{"compound": "amorphous phase of InGaZnO4 (3 K/ps quench)", "system": "In atom (bonded to 6 O; 3.48 Å from the defect) at an O vacancy holding one H (charge -1; as H on metal; the missing O was bonded to 2 In and 1 Zn; nearest metals Zn at 1.4 Å, Ga at 1.5 Å, In at 2.4 Å, Zn at 2.9 Å and Zn at 3.5 Å)", "method": "r²SCAN", "remark": "not checked against measurements; a learned potential made the glass; metals trap two of the electrons, and in HSE06 such forms are almost never as stable as charge +1; without the cell's charged background, about 0.2 eV higher per unit of positive charge; with the core hole its sign may differ", "In 1s binding energy shift in the initial-state approximation, relative to the In mean in the pristine film [eV]": -0.20, "initial-state ΔBE(In 1s) vs. the same atom without the defect [eV]": -0.08}